First-principles data

Y4NiCu3 [#123] was studied in PBEsol, where its cell volume per atom equals 19.7 Å³/atom.

Nb7Ta [#139] was studied in PET-MAD-S 1.6 (machine-learned potential), where its cell volume per atom equals 18.2 Å³/atom.

Within r2SCAN, MgZn4Se2Te3 [#119] is found to have a cell volume per atom of 26.9 Å³/atom.

In4N2PAs [#160] was studied in HSE06, where its cell volume per atom equals 20.8 Å³/atom.